Compound & Space group & Case & Functional & Result \\
\hline
Pb2Si5Ge5 & P-1, no. 2 & periodic 2/2 multilayer & LDA & theoretical energy band gap 0.00 eV \\
HfFeAg4 & F-43m, no. 216 & - & AM05 & near-Fermi-level density of states (DOS, window half-width ≈ 0.4 eV) 1.188 states/eV per atom; DOS spin polarization near EF -58.33 %; maximum local spin moment 2.811 Bohr magnetons \\